DFT results

HSE12s run on MgCu₂Zn₄(1 0 0) slab (I4/mmm), slab thickness = 9.5 Å (remark: doubtful) finished: work function = 3.89 eV
HSE06 run on TiCrC (R3m) finished: near-Fermi-level density of states (DOS, window half-width ≈ 0.4 eV) = 0.580 states/eV per atom
r²SCAN run on TaNb₄N₅ (Cm) finished: ΔHf = -1.38 eV/atom
rSCAN run on Nb2AsP (Cm), neutral Nb vacancy (site 4 of 4), 24-atom cell, from the pure elements (remark: doubtful: it includes the strain energy of another functional's geometry) finished: defect formation enthalpy ΔHf = 4.06 eV